Calculated properties

HfNb2P (#63), pressure: 5 GPa | r2SCAN meta-GGA | distance from Hf to its farthest first-shell neighbor: 3.473 Å | relative volume variation: -2.578 %
Sn2HfF8 (#12) | rev-vdW-DF2 | distance from Hf to its farthest first-shell neighbor: 2.012 Å
Hf3TiTa4Si4 (Amm2) | r2SCAN meta-GGA | distance from Hf to its farthest first-shell neighbor: 2.765 Å
HfSnPt2S8 (#10), (001)-plane biaxial strain: -1% | r2SCAN+rVV10 | distance from Hf to its farthest first-shell neighbor: 2.559 Å | strain along the (001) plane normal: 1.089 %
HfTi2Ga4 (Immm) | r2SCAN meta-GGA | distance from Hf to its farthest first-shell neighbor: 3.179 Å
HfZrSeO5 (#6), uniaxial strain ∥ [010]: -1% | HSE06+D3 | distance from Hf to its farthest first-shell neighbor: 2.196 Å | mean ε_trans: 0.327 %
Ca2HfNb3Ir4 (#21), pressure: 2 GPa | r2SCAN meta-GGA | distance from Hf to its farthest first-shell neighbor: 2.637 Å | relative volume variation: -1.264 %
Hf3ZrPd4Ge4 (#6), (001)-plane biaxial strain: +1% | r2SCAN meta-GGA | distance from Hf to its farthest first-shell neighbor: 3.510 Å | strain along the (001) plane normal: -0.741 %
Hf2TiSiO8 (#10), pressure: 3 GPa | r2SCAN meta-GGA | distance from Hf to its farthest first-shell neighbor: 2.095 Å | relative volume variation: -1.174 %
Ag2HfSe3 (#12), pressure: 3 GPa | r2SCAN meta-GGA | distance from Hf to its farthest first-shell neighbor: 3.196 Å | relative volume variation: -6.627 %
Sc5HfN6 (C2/m), -0.5% uniaxial strain along [100] | r2SCAN meta-GGA | distance from Hf to its farthest first-shell neighbor: 2.220 Å | mean ε_trans: 0.094 %
Hf7AlC2N2 (Pmm2), at 4 GPa | r2SCAN meta-GGA | distance from Hf to its farthest first-shell neighbor: 2.365 Å | relative volume variation: -1.982 %